First-principles data

Q: What does r2SCAN ΔSCF on r2SCAN+rVV10 geometries give for a Cl atom (bonded to Si, and to Ti of the surface; Cl-Si 2.39 Å, Cl-surface Ti 2.50 Å; one of 2 alike) of intact adsorbed Si(nPr)Cl3 on clean (100)-oriented TiN surface (surface coverage 0.86 nm⁻²) (remark: its lab check passed, but had no case like this; at best metastable, as a reacted form is lower; a bond of the surface opens)?
A: The binding energy E_b of the chlorine 2p3/2 level with respect to the Fermi energy after calibration to one experimental line is 199.44 eV.

Task: estimate the r2SCAN ΔSCF on r2SCAN+rVV10 geometries result for a Cl atom (in BCl2; bonded to B, and to Ru of the surface) of reacted BCl3 (split into BCl2 (on O and Ru) and Cl (on Ru)) on (2×2)-O/Ru(0001) (0.25 ML, hcp hollow) (surface coverage 0.99 nm⁻²) (remark: its lab check passed, but had no case like this; other products may be lower).
Answer: binding energy E_b of the chlorine 2p3/2 level with respect to the Fermi energy after calibration to one experimental line 199.52 eV

Q: What does RPBE ΔSCF on r2SCAN+rVV10 geometries give for a Cl atom (in Cl4Mo; bonded to Mo, and to 3 W of the surface; one of 2 alike) of the adsorbed product of the step MoCl5 → MoCl4* + Cl* on pristine tungsten (110) substrate (surface coverage 0.88 nm⁻²) (remark: its lab check passed, but had no case like this; the product may have lower forms)?
A: The binding energy E_b of the chlorine 2p3/2 level with respect to the Fermi energy after calibration to one experimental line is 199.64 eV.

Q: What does HSE06 ΔSCF on r2SCAN+rVV10 geometries give for a Cl atom (in Cl4Ta; bonded to Ta; accepting an H bond from O) of the adsorbed product of the step O-H* + TaCl5 → O-TaCl4* + HCl on hydroxyl-covered monoclinic HfO₂(001) with a bridging OH density of 7.6 × 10¹⁴ cm⁻² (surface coverage 0.95 nm⁻²) (remark: its lab check passed, but had no case like this; the product may have lower forms)?
A: The Cl 2p3/2 binding energy (referenced to the vacuum level of the adsorbate-free surface, calibrated to one measured line) is 203.27 eV.

Q: What does PBEsol ΔSCF on r2SCAN+rVV10 geometries give for a Cl atom (bonded to Si of the surface) of reacted MoOCl4 (split into Cl3MoO (on O) and Cl (on Si)) on SiO₂ (amorphous, 4.1 surface F per nm²) (surface coverage 0.69 nm⁻²) (remark: its lab check passed, but had no case like this; one small patch, and a learned potential made the glass; the surface is metastable, as it has a lower form; other products may be lower)?
A: The Cl 2p3/2 binding energy (referenced to the vacuum level of the adsorbate-free surface, calibrated to one measured line) is 205.97 eV.

Q: What does r2SCAN ΔSCF on r2SCAN+rVV10 geometries give for a Cl atom (bonded to Al, and to 2 Mo of the surface) of intact adsorbed AlMe2Cl on Mo(110) surface with a 1/2 ML (2×1) oxygen overlayer in threefold sites (surface coverage 0.89 nm⁻²) (remark: its lab check passed, but had no case like this; at best metastable, as a reacted form is lower)?
A: The binding energy E_b of the chlorine 2p3/2 level with respect to the Fermi energy after calibration to one experimental line is 199.17 eV.

Q: What does r2SCAN ΔSCF on r2SCAN+rVV10 geometries give for a Cl atom (bonded to In; one of 3 alike) of intact adsorbed InCl3 on Si₃N₄(0001) (β phase, NH₂: 6.0 nm⁻², NH: 6.0 nm⁻²) (surface coverage 0.67 nm⁻²) (remark: its lab check passed, but had no case like this)?
A: The Cl 2p3/2 binding energy (referenced to the vacuum level of the adsorbate-free surface, calibrated to one measured line) is 202.92 eV.

Task: estimate the PBEsol ΔSCF on r2SCAN+rVV10 geometries result for a Cl atom (in ClMoO2; bonded to Mo) of the adsorbed product of the step MoO2Cl2 → MoO2Cl* + Cl* on pristine rhodium (111) substrate (surface coverage 1.01 nm⁻²) (remark: its lab check passed, but had no case like this; the product may have lower forms).
Answer: binding energy E_b of the chlorine 2p3/2 level with respect to the Fermi energy after calibration to one experimental line 198.41 eV